{"compound": "Si₂CN₄", "space_group": "No. 41", "system": "Al substitutional on C (Al_C)", "method": "r²SCAN with HSE06 band edges", "remark": "the carriers may be the host's own; an unsure finite-size correction; a charge may not be stable; the host's gap may be too narrow; this method missed its lab check", "ε(-1/-3) − Ev [eV]": 4.53, "Ec − ε(-1/-3) [eV]": 1.24}
{"compound": "interstitial N₂ in amorphous Ga-Zn-O (Ga:Zn = 1:5)", "method": "DFT-r2SCAN", "remark": "a learned potential made the glass; not checked against measurements; a lower hop is often missed; one hop doesn't show how mobile it is", "SD of the minimum one-step N₂ hopping barrier across sites bordering voids (charge state 0) [eV]": 0.51}
{"compound": "α-AlF₃(112̄0) surface", "system": "reaction Al(C2H5)2* + F* + C2H6(g) → Al(C2H5)3* + HF(g) at a top Al atom (originally bonded to 5 F), 1.39 nm² cell", "method": "ωB97M-V//r²SCAN+rVV10", "remark": "not checked against measurements; a state may be metastable", "reaction energy of ligand uptake [eV]": 2.62}
{"compound": "Cl substituting for Al at the Σ3 (112)[1-10] symmetric tilt grain boundary in L12 Al3Sc", "system": "0.61 solute atoms per nm²", "method": "r²SCAN + Landauer transport", "remark": "this method missed its lab check on pure metals' clean boundaries; may not be converged", "segregation-induced change in GB specific resistance [fΩ m²]": 0.12, "resistance–area product (RA) [fΩ m²]": 1.90, "⟨R⟩, average electron reflection probability [%]": 51.6, "areal Landauer conductance [×10¹⁵ S/m²]": 0.2718}
{"compound": "unsupported ultrathin film of rutile-phase TiO₂ (P42/mnm) consisting of 6 cation planes parallel to (110)", "system": "2×1 cell, bare, doped with 2 Gd for Ti and 1 O vacancy per 38 Å² cell, dopants in the second cation layer", "method": "one-shot HSE06 on r²SCAN+rVV10 orbitals and geometries", "remark": "not checked against measurements; one-shot gaps come out too wide in this compound; the k-mesh can miss a band edge; 4f levels left out", "EEA at the dopant-side face [eV]": 4.63, "electron affinity (E_vac − EC), far face [eV]": 4.36, "theoretical electronic band gap (counting any surface states) [eV]": 4.0}
{"compound": "RhAl", "space_group": "No. 221", "system": "vacancy-mediated migration of Nb, on Rh's site, paired with a vacancy of Rh", "method": "optB86b-vdW on r²SCAN geometries", "μ(Nb) in the lowest-energy state [μB]": 0}
{"compound": "α-cristobalite SiO2(101) with 4.9 single silanols per nm²", "system": "reaction O-Ni(iPr-amd)* + N2H4 → O-Ni(NHNH2)* + HiPr-amd (co-reactant's ligand exchange; following O-H* + Ni(iPr-amd)2 → O-Ni(iPr-amd)* + HiPr-amd; the grafted Ni is bonded to one O and one OH of the surface; iPr-amd = N,N'-diisopropylacetamidinato), 1.63 nm² cell", "method": "r²SCAN+rVV10", "remark": "not checked against measurements; the reference surface isn't in its lowest form; the reference surface relaxed to a lower form; the surface rearranged as it relaxed", "E_ads before reaction (negative = bound) [eV]": -1.36, "reaction energy with both reactants and products at infinite separation [eV]": 1.32, "energy change from the separated reactants to the separated products, at the energetically preferred site found [eV]": 0.55, "energy change from separated reactants to products still adsorbed on the surface [eV]": -0.58, "E_des of the gaseous product [eV]": 1.91}
{"compound": "C on Si's site near the interface of SiO2 on the polar faces of 4H-SiC", "system": "0.9 Å into the amorphous SiO2 from interface 2, the C face, (000-1), of 4H-SiC against SiO2, at a site bonded to 1 C + 3 O", "method": "DFT-HSE06", "remark": "one site in one model; one charge is only metastable; this method missed its lab check; includes rebonding", "ΔQ (0/-2) [amu^½ Å]": 7.1}
{"compound": "elementary step SiH(CH₃)₃* → Si(CH₃)₃* + H* on Cl-covered Ru(0001) with 5.9 preadsorbed Cl atoms per nm²", "system": "1.02 nm² cell", "method": "harmonic transition-state theory on optB88-vdW//rev-vdW-DF2", "remark": "the same calculation in rev-vdW-DF2 missed its lab check on clean surfaces' barriers; may be too fast, as any rise to the separated fragments isn't counted", "lg(k_fwd/s⁻¹) at 200 °C": 8.4, "lg(k_fwd/s⁻¹) at 300 °C": 9.0, "lg(k_fwd/s⁻¹) at 400 °C": 9.4}
{"compound": "hexagonal La₂O₃(0001) hydroxylated to 10.0 OH/nm²", "system": "reaction O-AlMe2* + H2O → O-AlMe(OH)* + CH4 (co-reactant's ligand exchange; following O-H* + AlMe3 → O-AlMe2* + CH4; the grafted Al is bonded to one O and one OH of the surface), 1.20 nm² cell", "method": "transition-state theory on rev-vdW-DF2//r²SCAN+rVV10", "remark": "r2SCAN+rVV10 missed its lab check on barriers; a higher saddle may lie on the way; the barrier may be largely the molecule's release from another site", "log10 k (s⁻¹) for barrier crossing from the adsorbed state, 400 °C": 5.0}
{"compound": "GaAs", "space_group": "F-43m", "system": "interstitial Ni at the Ga core of the Lomer edge dislocation, Burgers vector 1/2⟨110⟩, line along ⟨110⟩, glide plane (001), core structure: 5/7 ring, one defect per 16.0 Å of line", "method": "dielectric-dependent r²SCAN hybrid on r²SCAN geometries", "remark": "the same calculation in r2SCAN missed its lab check in Si; may be much too strong, as the cell's other dislocations add to the shear; includes the potential of a charged line, which depends on the cell; the crystal between the cell's cores is strongly sheared", "defect–dislocation binding energy (>0 attractive), Fermi level 47% up the band gap, core charge +1, bulk charge 0 [eV]": 0.59}
{"compound": "freestanding (100)-oriented film of GeO₂ in the α-PbO₂ structure (Pbcn, 6 cation layers thick)", "system": "indexed on a 4.3 × 5.3 × 4.8 Å cell, with 3 H2O taken up on each face per 25 Å² cell", "method": "r²SCAN+rVV10", "remark": "not checked against measurements; some molecules are loosely bound and turn easily; sensitive to the arrangement of H", "expansion (+) or contraction (−) of the 1–2 cation layer spacing relative to bulk (numbering starts at the face with the higher vacuum level) [%]": 0.5, "expansion (+) or contraction (−) of the 2–3 cation layer spacing relative to bulk (numbering starts at the face with the higher vacuum level) [%]": -0.1, "expansion (+) or contraction (−) of the 3–4 cation layer spacing relative to bulk (numbering starts at the face with the higher vacuum level) [%]": 0.0, "expansion (+) or contraction (−) of the 4–5 cation layer spacing relative to bulk (numbering starts at the face with the higher vacuum level) [%]": -0.1, "expansion (+) or contraction (−) of the 5–6 cation layer spacing relative to bulk (numbering starts at the face with the higher vacuum level) [%]": 0.5}
{"compound": "protolytic elimination of CH₃OH from SiF(OCH₃)₃ + HF to form SiF₂(OCH₃)₂ in the gas phase", "method": "ωB97X-D3(BJ)", "entropy of the singlet transition state relative to the separated reactants at 298 K and 1 bar [J/(mol K)]": -158.5, "zero-point energy correction to the activation enthalpy from separated reactants (singlet pathway) [kJ mol⁻¹]": 6.2}
{"compound": "perovskite SrZrO3 with 1 Bi for Sr and 1 Li for Sr in 8 formula units", "system": "lowest arrangement found, stress-free, space group Pm", "method": "HSE06 on r²SCAN+rVV10 geometries", "remark": "not checked against measurements", "theoretical electronic band gap [eV]": 5.1}
{"compound": "an O vacancy with added 2 H near the interface of monoclinic HfO2(001) on amorphous SiO2", "system": "0.7 Å into the monoclinic HfO2 from interface 1", "method": "DFT-r2SCAN", "remark": "one site in one model; one charge is only metastable; the same calculation in HSE06 missed its lab check", "(0/-1) charge transition level above the VBM of monoclinic HfO₂ [eV]": 4.74, "(-1/-2) charge transition level above the VBM of monoclinic HfO₂ [eV]": 4.78}
{"compound": "the aqueous cleavage of the Si-C bond of Si(OH)3-CH2OH (a cluster model of a low-k film, as made or after a plasma) by HF2⁻", "system": "3 further explicit waters, etchant at 1 mol/L, associative path", "method": "r²SCAN-D4/SMD//B3LYP-D4", "remark": "this method missed its lab check", "Gibbs free energy of the reactant complex relative to the separated reactants at 25 °C [kJ mol⁻¹]": 0.4}